GaP (F-43m) with 6.25% of the Ga atoms replaced by Ge (1.5×10²¹ cm⁻³) (periodic neutral impurities, r2SCAN lattice of the undoped host, spin-orbit coupling neglected) was studied in TASK on r²SCAN geometries (remark: not checked against measurements; its carriers are neither clearly free nor bound), where its calculated mean energy of the majority-spin impurity band in the gap (above the valence band edge) equals 2.23 eV, its calculated bottom of the majority-spin impurity band in the gap (above the valence band edge) equals 1.77 eV, its calculated top of the majority-spin impurity band in the gap (above the valence band edge) equals 2.38 eV, its filling of the majority-spin impurity band in the gap equals 81 %, its share on Ge of the majority-spin impurity band in the gap equals 26 % and its share on Ge's neighbors of the majority-spin impurity band in the gap equals 38 %.
Within LAK on r²SCAN+rVV10 geometries, 2H-MoSe2:Tc (P63/mmc, [Tc] = 6.7×10²⁰ cm⁻³, 4.17% of Mo sites) (bulk layered, fixed cell of the undoped crystal (r2SCAN+rVV10), periodic neutral dopants, C2v site, SOC excluded) (remark: not checked against measurements; another form is close in energy, and other methods may prefer it) is found to have a calculated mean energy of the majority-spin impurity band in the gap (above the valence band edge) of 0.59 eV, a calculated bottom of the majority-spin impurity band in the gap (above the valence band edge) of 0.45 eV, a calculated top of the majority-spin impurity band in the gap (above the valence band edge) of 0.66 eV, a filling of the majority-spin impurity band in the gap of 100 %, a share on Tc of the majority-spin impurity band in the gap of 28 % and a share on Tc's neighbors of the majority-spin impurity band in the gap of 14 %.
Within TASK on r²SCAN geometries, In2O3:Mo (Ia-3, [Mo] = 9.5×10²⁰ cm⁻³, 3.12% of In sites) (ordered array of neutral impurities, 6 nearest-neighbor O, pure host's r2SCAN lattice, local symmetry -3, spin-orbit coupling neglected) (remark: not checked against measurements; another form is close in energy, and other methods may prefer it) is found to have a calculated mean energy of the majority-spin impurity band in the gap (above the valence band edge) of 2.59 eV, a calculated bottom of the majority-spin impurity band in the gap (above the valence band edge) of 2.41 eV, a calculated top of the majority-spin impurity band in the gap (above the valence band edge) of 2.68 eV, a filling of the majority-spin impurity band in the gap of 99 %, a share on Mo of the majority-spin impurity band in the gap of 79 % and a share on Mo's neighbors of the majority-spin impurity band in the gap of 11 %.
the P63mc phase of GaN incorporating 1.2×10²¹ Mn atoms per cm³ in place of 2.78% of its Ga atoms (neutral dopants in a periodic supercell, lattice constants fixed at the undoped r2SCAN values, 3m site symmetry, without SOC) was studied in r²SCAN (remark: not checked against measurements), where its calculated mean energy of the majority-spin impurity band in the gap (above the valence band edge) equals 1.04 eV, its calculated bottom of the majority-spin impurity band in the gap (above the valence band edge) equals 0.84 eV, its calculated top of the majority-spin impurity band in the gap (above the valence band edge) equals 1.29 eV, its filling of the majority-spin impurity band in the gap equals 67 %, its share on Mn of the majority-spin impurity band in the gap equals 54 % and its share on Mn's neighbors of the majority-spin impurity band in the gap equals 28 %.
Within HSE06 on r²SCAN geometries, AlAs (F-43m) with O on 6.25% of the As sites (1.4×10²¹ cm⁻³) (periodic array of neutral dopants, at the undoped r2SCAN lattice, site symmetry 3m, no spin-orbit coupling) (remark: not checked against measurements) is found to have a calculated mean energy of the majority-spin impurity band in the gap (above the valence band edge) of 1.09 eV, a calculated bottom of the majority-spin impurity band in the gap (above the valence band edge) of 0.65 eV, a calculated top of the majority-spin impurity band in the gap (above the valence band edge) of 1.17 eV, a filling of the majority-spin impurity band in the gap of 100 %, a share on O of the majority-spin impurity band in the gap of 12 % and a share on O's neighbors of the majority-spin impurity band in the gap of 36 %.